Computed values

[PBE+D3] SrCa3O4 (Pm-3m) (remark: doubtful: it includes the strain energy of another functional's geometry): SrO–CaO mixing energy (Fm-3m endmembers as reference) = 42.02 meV atom⁻¹